DFT results

With optB88-vdW+U, we obtain for InVO2 (space group R-3m) (+3% shear strain between [0001] and [1-100]) a mean density of states in a window of roughly ±0.2 eV centred on EF of 0.096 states/eV per atom, a spin polarization near the Fermi level of -0.01 % and a max. atomic spin moment ms of 1.881 μB.